DFT results

When CoRuMo (space group No. 194) is calculated with DFT-r2SCAN, the energy of formation is 0.07 eV per atom.
We ran DFT-HSE06 on NiPdFe₃Mn (space group No. 6) (remark: doubtful: it includes the strain energy of another functional's geometry) and found that its energy of formation is 0.08 eV per atom.
When a sheet of nickel dioxide (NiO₂) is calculated with DFT (LDA), the energy of formation is -0.99 eV per atom.
When In₂AsP (space group No. 123) (superlattice period 1 + 1) is calculated with DFT-HSE06 (remark: doubtful: it includes the strain energy of another functional's geometry), the energy of formation is -0.04 eV per atom.
We ran DFT-HSE06 on PtNiTiSc₃ (space group No. 51) (superlattice period 2 + 2) and found that its energy of formation is -0.58 eV per atom.
When zirconium germanate (ZrGeO₄) (space group No. 141) is calculated with TM (remark: doubtful: it includes the strain energy of another functional's geometry), the energy of formation is -2.67 eV per atom.
When BiSn₂Cu₄Sb (space group No. 187) (superlattice period 2 + 2) is calculated with DFT-r2SCAN, the energy of formation is 0.05 eV per atom.
We ran r2SCAN+rVV10 on MoCrP₂ (space group No. 187) (superlattice period 4 + 4) (remark: doubtful: it includes the strain energy of another functional's geometry) and found that its energy of formation is -0.53 eV per atom.
We ran MACE-MPA-0 (machine-learned potential) on Ru4SiGe (space group P21/c) (2 + 2 superlattice) and found that its energy of formation is -0.25 eV per atom.
When MoAsP (space group No. 29) (superlattice period 2 + 2) is calculated with DFT (LDA) (remark: doubtful: it includes the strain energy of another functional's geometry), the energy of formation is -0.43 eV per atom.
We ran DFT-PBEsol on BiCs₂SbS₄ (space group No. 156) (superlattice period 3 + 3) and found that its energy of formation is -0.75 eV per atom.
When SrLaRh (space group Cmcm) is calculated with DFT-HSE06, the energy of formation is -0.56 eV per atom.
We ran RPA@PBEsol on Fe₃Cr₃N₂ (space group No. 150) (superlattice period 1 + 1) (remark: doubtful: it includes the strain energy of another functional's geometry) and found that its energy of formation is -0.06 eV per atom.
When Fe₂VSi (space group No. 216) is calculated with RPA@PBEsol (remark: doubtful: it includes the strain energy of another functional's geometry), the energy of formation is -0.23 eV per atom.
When indium(I) bromide (InBr) (space group No. 225) is calculated with DFT-HSE06, the energy of formation is -0.73 eV per atom. When InBr (TlI type, Cmcm) is measured, the formation enthalpy is -175 kJ/mol, or -0.907 eV/atom.
We ran DFT-r2SCAN on VTaTiZrN₂ (space group No. 25) (superlattice period 1 + 1) and found that its energy of formation is -1.29 eV per atom.
We ran PET-OMat-S (machine-learned potential) on ZnSnTe2 (space group R-3m) (2 + 2 superlattice) and found that its energy of formation is -0.23 eV per atom.
We ran PET-MAD-S 1.6 (machine-learned potential) on VWB4 (space group Pmma) (2 + 2 superlattice) and found that its energy of formation is -0.43 eV per atom.
We ran DFT-HSE06 on HgAuAgLi₂Hf (space group No. 6) (superlattice period 1 + 1) and found that its energy of formation is -0.17 eV per atom.
We ran PET-MAD-S 1.6 (machine-learned potential) on PdZrHfAg (space group No. 99) and found that its energy of formation is -0.38 eV per atom.
When Sc₂SeSF₂ (space group No. 25) (superlattice period 3 + 3) is calculated with DFT-HSE06, the energy of formation is -2.84 eV per atom.
When AgCuPd₄La₄ (space group No. 51) (superlattice period 2 + 2) is calculated with SOGGA (remark: doubtful: it includes the strain energy of another functional's geometry), the energy of formation is -0.52 eV per atom.
We ran PET-OMat-S (machine-learned potential) on Nb₂SeS (space group No. 25) (superlattice period 2 + 2) and found that its energy of formation is -0.71 eV per atom.
When NiPt₄Fe₃ (space group No. 139) is calculated with MACE-MPA-0 (machine-learned potential), the energy of formation is -0.23 eV per atom.
We ran BEEF-vdW on 2H-CuYO₂ (space group No. 194) and found that its energy of formation is -2.49 eV per atom.
When GaAlMgSe₄ (space group No. 16) (superlattice period 3 + 3) is calculated with TM (remark: doubtful: it includes the strain energy of another functional's geometry), the energy of formation is -0.86 eV per atom.
When Ni₂YSb (space group No. 194) is calculated with DFT-r2SCAN, the energy of formation is -0.63 eV per atom.
When E-phase NiTiSi is calculated with DFT-HSE06, the energy of formation is -0.89 eV per atom.
We ran DFT-HSE06 on PdB (space group No. 62) and found that its energy of formation is -0.07 eV per atom.
When InCu₃ (space group No. 194) is calculated with SCAN+rVV10 (remark: doubtful: it includes the strain energy of another functional's geometry), the energy of formation is -0.01 eV per atom.
We ran PET-OMat-S (machine-learned potential) on GaAl₂InAsPSb₂ (space group No. 1) (superlattice period 1 + 1) and found that its energy of formation is -0.25 eV per atom.
When Ca4AgAuO6 (space group C2/m) (1 + 1 superlattice) is calculated with SevenNet-l3i5 (machine-learned potential), the energy of formation is -1.96 eV per atom.